Simulation summary

When the (102) surface plane of PtSe [#131] (outermost layer half a layer of Pt, subsurface PtSe₂, from the bulk band edges) is calculated with r²SCAN, the EA is 5.34 eV.